Computed values

NiAg2In [P3m1, No. 156] / PET-OMat-S (machine-learned potential) / K0: 81 GPa
ZnHgS2 [P-4m2, No. 115], uniaxial strain ε = +1.5% along [100] / Stillinger-Weber (force field) (remark: without LO-TO splitting) / highest phonon wavenumber at q = 0 (without LO–TO splitting): 439 1/cm
Sr3CoSb2O9 [Immm, No. 71] / PBE+U / total magnetic moment per atom: 0.00 Bohr magnetons per atom
YbC6 [P63/mmc], -2.25% biaxial strain in the (0001) plane / r2SCAN / electronic density of states near the Fermi level (within about 0.4 eV): 0.309 states/eV per atom / total energy per atom referenced to zero strain: 26.89 meV/atom / ⟨σ∥⟩ (tension positive): -19.25 GPa
Ag2NiF5 [C2/c, No. 15] / PBE+U / total magnetic moment per atom: 0.00 Bohr magnetons per atom
ScTeCl, ultrathin sheet, -1% uniaxial strain along the shortest lattice vector / r2SCAN (remark: doubtful) / b-axis lattice constant: 6.253 Å
Al4As3Sb [Cm, No. 8] / SevenNet-l3i5+D3(BJ) (machine-learned potential) / min. optical phonon freq. at Γ (imag. as negative): 59.80 1/cm
wurtzite SiGe [P63mc] / HSEsol / calculated bandgap: 0.98 eV; vs expt.: Si0.5Ge0.5 (alloy, amorphous): optical gap = 1.45 eV (film, hydrogenated a-Si,Ge:H, about 50 at.% Ge, glow discharge, Tauc plot)